DFT results

Compound, Symmetry, System, Theory, Remark, Result
tetragonal SnGaAgO4, I-4, -, GGA-PBEsol, -, shear modulus (Hill average) 13.65 GPa; Young's modulus (Hill average) 37.92 GPa; elastic constant C11 68.06 GPa; elastic constant C12 53.24 GPa; elastic constant C13 51.41 GPa
rhombohedral Hg5Cd2Te7, R3m, -, PBE0, -, theoretical band gap 0.70 eV
trigonal ordered Mg0.25Hg0.25Zn0.5Te, P3m1, biaxially strained by -3% in the (0001) plane, PET-OMat-S (machine-learned potential), -, lowest optical phonon at the zone centre (negative if imaginary) 15.74 cm⁻¹
tetragonal Ta2Se, P4/nmm, -2.4% strain applied along the [110] axis, rVV10, without LO-TO splitting, highest zone-center phonon 200 cm⁻¹
cubic Mo3TiCN3, Pm-3m, -, r²SCAN, -, formation energy -0.53 eV per atom
rhombohedral ordered Cd0.4Zn0.6S0.2Se0.8, R3m, biaxially strained by -1.5% in the (11-20) plane, Stillinger-Weber (force field), -, "energy relative to the unstrained cell 4.211 meV/atom; mean in-plane stress, positive in tension -1.881 GPa"
chalcopyrite silver aluminium diselenide, -, -, GGA-PBEsol, -, elastic constant C44 23.04 GPa; Poisson's ratio (Hill average) 0.366; longitudinal speed of sound in a polycrystal 4.139 km/s; transverse speed of sound in a polycrystal 1.903 km/s; elastic Debye temperature 221.1 K
CsRbPbBrI3, Imm2, -, GGA-PBEsol, -, electron effective mass 0.20 electron masses